Crystal; Case; Method; Remark; lg(k/s⁻¹) for the reaction starting from the adsorbed state, 250 °C
amorphous SiO2 with 4.1 OH per nm²; "reaction O-[C8H11O2Si]* + HfCl4 → O-HfCl3* + [C8H11O2Si]Cl at a full inhibitor layer of trimethoxy(phenyl)silane (bound by SiPh(OMe)3 + H* → SiC8H11O2* + CH4O; 2.1 per nm²), 1.45 nm² cell, gas at 10 Pa"; transition-state theory on optB88-vdW//r²SCAN+rVV10; "not checked against measurements; one patch of a glass that a learned potential made; the slab has a lower form; with estimated vibrations"; -11.3
amorphous Si3N4 with 4.3 NH2 and 4.3 NH per nm²; reaction RuCpEt(CO)2 → Ru(C5H5)Et(CO)* + CO (RuCpEt(CO)2 = dicarbonyl(cyclopentadienyl)(ethyl)ruthenium), 1.16 nm² cell, gas at 10 Pa; transition-state theory on optB88-vdW//r²SCAN+rVV10; "r2SCAN+rVV10 missed its lab check on sticking probabilities; an approximate top, which may be no true saddle; its edge-sharing tetrahedra may be unusually reactive; one patch of a glass that a learned potential made; the slab has a lower form; with estimated vibrations"; -6.7